DFT results

transition-state theory on optB88-vdW//r²SCAN+rVV10 run on a-HfO2 (6.7 OH/nm²), reaction O-H* + HfCl4 → O-HfCl3* + HCl at a full inhibitor layer of benzoic acid (bound by PhCOOH + OH* → C7H5O2* + H2O; 5.0 per nm²), less one molecule per cell,, 1.19 nm² supercell, gas pressure 10 Pa (remark: not checked against measurements; a higher saddle may lie on the way; a surface atom is drawn up, over an unknown barrier; an unconfirmed saddle; one patch of a glass that a learned potential made; the inhibitors move aside, over an unknown barrier; with estimated vibrations) finished: Arrhenius activation energy of the reaction from the adsorbed state at 250 °C = 0.73 eV, log10 of the rate constant from the adsorbed state in s⁻¹ at 250 °C = 5.1, log10 γ (γ = reaction probability per collision) at 250 °C = -5.9
transition-state theory on optB88-vdW//r²SCAN+rVV10 run on TiN(100) (clean surface), reaction SiMe2(nOct)(NMe2) → C12H28NSi* + H* (by C-H scission, on the surface's metal atoms; SiMe2(nOct)(NMe2) = (dimethylamino)dimethyl(octyl)silane), 1.78 nm² supercell, gas pressure 10 Pa (remark: r2SCAN+rVV10 missed its lab check on sticking probabilities; crowded by its periodic images; with estimated vibrations) finished: Arrhenius activation energy of the reaction from the adsorbed state at 250 °C = 1.66 eV, log10 of the rate constant from the adsorbed state in s⁻¹ at 250 °C = -3.1, log10 of the rate constant of the reverse reaction in s⁻¹ at 250 °C = 2.5, log10 γ (γ = reaction probability per collision) at 250 °C = -6.8
r²SCAN+rVV10 run on Cu(111) (clean surface), Si(NCO)4 adsorbed, in-plane cell area 0.88 nm² finished: minimum N(molecule)–Cu(surface) distance = 3.08 Å, adsorbate net charge from Bader analysis = -0.10 e
transition-state theory on optB88-vdW//r²SCAN+rVV10 run on Ru(0001) (clean surface), reaction Ru(tmm)(CO)3 → Ru(tmm)(CO)2* + CO* (Ru(tmm)(CO)3 = tricarbonyl(trimethylenemethane)ruthenium) at a full inhibitor layer of (3-aminopropyl)triethoxysilane (bound by APTES → SiC9H22NO3* + ½ H2; 1.3 per nm²), 1.57 nm² supercell, gas pressure 10 Pa (remark: not checked against measurements; from a constrained structure, not a true saddle; the inhibitors move aside, over an unknown barrier; the rate leaves out the wait in a deeper state, so may be far too fast; the top may be a constrained point on the way into the layer; with estimated vibrations) finished: log10 of the rate constant from the adsorbed state in s⁻¹ at 250 °C = 7.1
r²SCAN+rVV10 run on W(110) (clean surface), reaction [C4H7O]* + Mo(cht)(CO)3 → [C4H7O]Mo(cht)(CO)2* + CO (Mo(cht)(CO)3 = tricarbonyl(cycloheptatriene)molybdenum) at a full inhibitor layer of butanal (bound by butanal → C4H7O* + ½ H2; 4.0 per nm²), in-plane cell area 1.48 nm² (remark: a spectator ligand has slipped on or left its metal; an unconfirmed saddle) finished: QTAIM charge of the reacting O atom at the transition state = -1.20 e, QTAIM charge of the reacting Mo atom at the transition state = 1.45 e, QTAIM charge of the reacting C atom at the transition state = 0.19 e
RPBE//r²SCAN+rVV10 run on Co(0001) surface with a full monolayer of hydrogen adsorbed at fcc sites, reaction Ru(tmm)(CO)3 → C7H5O3Ru* + H* (by C-H scission; Ru(tmm)(CO)3 = tricarbonyl(trimethylenemethane)ruthenium), in-plane cell area 0.84 nm² (remark: r2SCAN+rVV10 missed its lab check on barriers) finished: ΔE‡ (from the adsorbed state) = 2.79 eV, TS energy relative to separated reactants = 3.06 eV
transition-state theory on r²SCAN+rVV10 run on Mo(110) (clean surface), reaction Mo(CO)6 → Mo(CO)5* + CO* at a full inhibitor layer of 2,2,6,6-tetramethyl-3,5-heptanedione (enol) (bound by Hthd → C11H19O2* + ½ H2; 1.3 per nm²), 1.54 nm² supercell, gas pressure 10 Pa (remark: not checked against measurements; from a constrained structure, not a true saddle; the rate leaves out the wait in a deeper state, so may be far too fast; the top may be a constrained point on the way into the layer; with estimated vibrations) finished: log10 of the site-normalized net reaction rate in s⁻¹ at 150 °C, with competing channels neglected = 2.7, log10 of the site-normalized net reaction rate in s⁻¹ at 250 °C, with competing channels neglected = 1.6, log10 of the site-normalized net reaction rate in s⁻¹ at 350 °C, with competing channels neglected = 0.9
HSE06-D3(BJ)//r²SCAN+rVV10 run on amorphous SiO2 with 4.1 OH per nm², reaction O-H* + Mn(iPr-amd)2 → O-Mn(iPr-amd)* + HiPr-amd (Mn(iPr-amd)2 = bis(N,N'-diisopropylacetamidinato)manganese) at a full inhibitor layer of (dimethylamino)trimethylsilane (bound by SiMe3(NMe2) + H* → SiC3H9* + C2H7N; 2.8 per nm²), 1.45 nm² cell (remark: not checked against measurements; one patch of a glass that a learned potential made; the slab has a lower form) finished: reaction energy with the products still adsorbed, referenced to the separated reactants = 1.22 eV, reaction energy between isolated reactants and isolated products = 0.44 eV
transition-state theory on optB88-vdW//r²SCAN+rVV10 run on amorphous Al2O3 (7.2 OH per nm²) after chemisorption of Ru(C6H6)(chd) as O-Ru(C6H6)(chd·H)* at O-H* sites, with no ligand released, reaction Ru(C6H6)(chd·H)* + H2 → Ru(chd·H)(H2)* + C6H6 (with the co-reactant's H-H bond parted), 1.11 nm² supercell, gas pressure 10 Pa (remark: not checked against measurements; a higher saddle may lie on the way; a lower path may exist; one patch of a glass that a learned potential made; the slab has a lower form; with estimated vibrations) finished: log10 of the site-normalized net reaction rate in s⁻¹ at 150 °C, with competing channels neglected = -6.5, log10 of the site-normalized net reaction rate in s⁻¹ at 250 °C, with competing channels neglected = -4.5, log10 of the site-normalized net reaction rate in s⁻¹ at 350 °C, with competing channels neglected = -3.1, log10 of the site-normalized net reaction rate in s⁻¹ at 450 °C, with competing channels neglected = -2.1
transition-state theory on optB88-vdW//r²SCAN+rVV10 run on a-Si3N4 slab terminated by NH2 (4.3 nm⁻²) and NH (4.3 nm⁻²), Mo(CO)6 adsorbed on a full inhibitor layer of octylphosphonic acid (bound by OctPO3H2 + NH2* → PC8H18O3* + NH3; 4.3 per nm²), less one molecule per cell,, in-plane cell area 1.16 nm² (remark: not checked against measurements; one patch of a glass that a learned potential made; the reference layer relaxed to a lower form; the slab has a lower form; with estimated vibrations) finished: molecular desorption activation energy from the local Arrhenius slope at 250 °C = 0.55 eV, log10(k_des/s⁻¹) for molecular desorption at 150 °C = 9.8, log10(k_des/s⁻¹) for molecular desorption at 250 °C = 11.1, log10(k_des/s⁻¹) for molecular desorption at 350 °C = 11.9